{"compound": "fluorinated bixbyite Y2O3(111) slab with 3.1 bridge-site F atoms per nm² of surface", "system": "O atom (in C5HF6O2; bonded to C, and to Y of the surface; one of 2 alike) of reacted hexafluoroacetylacetone (enol) (split into C5HF6O2 (on Y) and H (on O)), coverage 0.52 × 10¹⁴ cm⁻²", "method": "r2SCAN on r2SCAN+rVV10 geometries", "remark": "other products may be lower", "Bader effective charge of oxygen in the ground state [e]": -1.23, "full span of initial-state O 1s XPS shifts within the set of like atoms (highest − lowest) [eV]": 0.18}